Calculated properties

At the RPBE on r2SCAN+rVV10 geometries level, a shorted capacitor of wurtzite Al0.67Sc0.33N (0001) between Ti-ended TiN(111) electrodes (8 cation planes thick, ordered alloy with zigzag chains of the rarer cation, rock-salt TiN strained to fit the film, abrupt single-domain model, with Ru in place of the metal of the electrode's first plane at its top interface) (remark: not checked against measurements; the electrode is strained by up to 5.6%; an electrode reconstructed; such voltages were far off in lab checks, mostly with the wrong sign) shows a built-in potential difference at zero D field (electron SBH, top minus bottom) of 0.51 V.